compound; space group; case; functional; result
Hf2WIrO8; #65; neutral B interstitial, 24-atom cell; vdW-DF-cx; "theoretical widest gap near the Fermi level 0.362 eV; theoretical gap between filled and empty levels 0.000 eV"
CsIBr2 (11-20) surface; #166; 16.1 Å film; HSE; theoretical smallest direct gap 3.100 eV